DFT results

compound & symmetry & case & theory & calculated electronic band gap [eV] \\
\hline
(110) Si$_{2}$CGe surface & I$\bar{4}$2d & thickness t = 5.3 Å & HSE03 & 0.00 \\